| Compound | Space group | Method | Result |
|---|---|---|---|
| Zr3Fe8Ir | R3m | r2SCAN meta-GGA | field gradient Vzz (Ir) -0.77 ×10²¹ V/m²; field gradient's asymmetry (Ir) 0.00; quadrupole coupling size (Ir) 15.2 MHz; highest NQR line (Ir) 7.60 MHz |
| BaSr2IrO5 | Immm | r2SCAN meta-GGA | field gradient Vzz (Ir) 17.4 ×10²¹ V/m²; field gradient's asymmetry (Ir) 0.16; quadrupole coupling size (Ir) 343 MHz; highest NQR line (Ir) 172 MHz |
| Ir2Pd3 | R-3m | r2SCAN meta-GGA | field gradient Vzz (Ir) 4.84 ×10²¹ V/m²; field gradient's asymmetry (Ir) 0.00; quadrupole coupling size (Ir) 95.4 MHz; highest NQR line (Ir) 47.7 MHz |
| Rb6AuH2Cl3 | C2/m | r2SCAN+rVV10 | field gradient Vzz (Au) 2.28 ×10²¹ V/m²; field gradient's asymmetry (Au) 0.06; quadrupole coupling size (Au) 30.2 MHz; highest NQR line (Au) 15.1 MHz |
| FrAuS | Cmcm | r2SCAN+rVV10 | field gradient Vzz (Au) -56.6 ×10²¹ V/m²; field gradient's asymmetry (Au) 0.13; quadrupole coupling size (Au) 749 MHz; highest NQR line (Au) 376 MHz |
| HgO | P3221 | r2SCAN+rVV10 | field gradient Vzz (Hg) -57.8 ×10²¹ V/m²; field gradient's asymmetry (Hg) 0.16; quadrupole coupling size (Hg) 541 MHz; highest NQR line (Hg) 272 MHz |
| Sr2Pd3PtZn4 | P-4m2 | r2SCAN meta-GGA | field gradient Vzz (Pt) 18.7 ×10²¹ V/m²; field gradient's asymmetry (Pt) 0.00 |
| Nb3Mo2Au | P4/mmm | r2SCAN meta-GGA | field gradient Vzz (Au) -14.5 ×10²¹ V/m²; field gradient's asymmetry (Au) 0.00 |